Simulation summary

crystal, symmetry, case, functional, result
WVCN, "Pmm2, #25", keeping the TaWCN lattice, PBE, average nearest-neighbor distance 2.213 Å; avg. NN distance at the V site (6 neighbors) 2.228 Å
Co, Fm-3m, "+2.4% biaxial strain in the (001) plane, other dimensions held", PBE, average nearest-neighbor distance 2.525 Å; minimum distance from Co to its nearest neighbors 2.525 Å; largest Co–ligand distance in the first coordination shell 2.555 Å
PbGeO2, "Cmc21, #36", keeping the SnGeO2 lattice, rev-vdW-DF2, average nearest-neighbor distance 2.011 Å; avg. NN distance at the Pb site (4 neighbors) 2.426 Å
WHfCGe, "R3m, #160", keeping the HfWCSi lattice, PBEsol, average nearest-neighbor distance 2.279 Å; avg. NN distance at the Ge site (6 neighbors) 2.737 Å
Al4Ni3Pt, "P4/mmm, #123", +3.6% shear deformation between [001] and [110], r2SCAN, average nearest-neighbor distance 2.464 Å; minimum distance from Pt to its nearest neighbors 2.601 Å; largest Pt–ligand distance in the first coordination shell 3.123 Å
Nb2TaC3, "Immm, #71", keeping the TaNb2N3 lattice, PBE, average nearest-neighbor distance 2.204 Å; avg. NN distance at the C site (6 neighbors) 2.211 Å
Cu5AgCl6, "P3m1, #156", "ε = +1.5% along [11-20], all other strain components zero", LDA, average nearest-neighbor distance 2.266 Å; minimum distance from Cl to its nearest neighbors 2.231 Å; largest Cl–ligand distance in the first coordination shell 2.450 Å
ZnAg, "Pm-3m, #221", keeping the CuZn lattice, PBE, average nearest-neighbor distance 2.571 Å; avg. NN distance at the Ag site (8 neighbors) 2.571 Å
ReVS2Se2, "P3m1, #156", keeping the MoReS2Se2 lattice, PBE+D3(BJ), average nearest-neighbor distance 2.408 Å; avg. NN distance at the V site (6 neighbors) 2.401 Å
paraelectric lithium metaniobate, -, "biaxially strained by +3% in the (0001) plane, cell otherwise fixed", LDA, average nearest-neighbor distance 2.001 Å; minimum distance from O to its nearest neighbors 1.988 Å; largest O–ligand distance in the first coordination shell 2.052 Å
beta-elemental tantalum, "P42/mnm, #136", "ε = -3% along [001], all other strain components zero", PBEsol, average nearest-neighbor distance 2.676 Å; minimum distance from Ta to its nearest neighbors 2.556 Å; largest Ta–ligand distance in the first coordination shell 3.308 Å
Sc3GaAlN5, Cm, on the lattice of In3GaAlN5, PBEsol, average nearest-neighbor distance 2.117 Å; avg. NN distance at the Sc site (5 neighbors) 2.224 Å
HgGaTe2, P-6m2, on the lattice of InGaTe2, PBE+D3(BJ), average nearest-neighbor distance 2.699 Å; avg. NN distance at the Hg site (4 neighbors) 2.819 Å
Pd3Rb2Se4, "Fddd, #70", "ε = +2% along [010], all other strain components zero", PBEsol, average nearest-neighbor distance 2.716 Å; minimum distance from Rb to its nearest neighbors 3.630 Å; largest Rb–ligand distance in the first coordination shell 4.240 Å
Ga4Se3S, "P3m1, #156", "biaxially strained by +2% in the (0001) plane, cell otherwise fixed", PBE+D3(BJ), average nearest-neighbor distance 2.461 Å; minimum distance from Ga to its nearest neighbors 2.418 Å; largest Ga–ligand distance in the first coordination shell 2.494 Å
tetragonal silver indium disulfide, -, "biaxially strained by +3% in the (110) plane, cell otherwise fixed", PBEsol, average nearest-neighbor distance 2.525 Å; minimum distance from S to its nearest neighbors 2.512 Å; largest S–ligand distance in the first coordination shell 2.575 Å
Ni3Co4Fe7, "Pm, #6", +1.5% shear deformation between [001] and [010], PBEsol, average nearest-neighbor distance 2.450 Å; minimum distance from Ni to its nearest neighbors 2.452 Å; largest Ni–ligand distance in the first coordination shell 2.513 Å
AlInGa2S6, R3, +5.4% shear strain between [0001] and [1-100], PBEsol, average nearest-neighbor distance 2.383 Å; minimum distance from Ga to its nearest neighbors 2.351 Å; largest Ga–ligand distance in the first coordination shell 2.732 Å
Cu2SrO2, "I41/amd, #141", "biaxially strained by +1.6% in the (001) plane, cell otherwise fixed", PBE, average nearest-neighbor distance 1.986 Å; minimum distance from Cu to its nearest neighbors 1.862 Å; largest Cu–ligand distance in the first coordination shell 1.862 Å
Si5CGe4, "R3m, #160", "biaxially strained by +3% in the (0001) plane, cell otherwise fixed", PBEsol, average nearest-neighbor distance 2.285 Å; minimum distance from Ge to its nearest neighbors 2.387 Å; largest Ge–ligand distance in the first coordination shell 2.416 Å
scandium orthoaluminate (ScAlO3), "R3c, #161", "ε = +3.6% along [11-20], all other strain components zero", PBE, average nearest-neighbor distance 1.948 Å; minimum distance from Al to its nearest neighbors 1.904 Å; largest Al–ligand distance in the first coordination shell 2.049 Å
Sn3GeO8, "Cm, #8", keeping the Ti3GeO8 lattice, PBEsol, average nearest-neighbor distance 1.881 Å; avg. NN distance at the Sn site (6 neighbors) 1.974 Å
CdSiN2, "P3m1, #156", keeping the ZnSiN2 lattice, PBE, average nearest-neighbor distance 1.771 Å; avg. NN distance at the Cd site (4 neighbors) 2.072 Å
ZnPbTe2, "R-3m, #166", keeping the PbCdTe2 lattice, PBEsol, average nearest-neighbor distance 3.041 Å; avg. NN distance at the Zn site (6 neighbors) 2.964 Å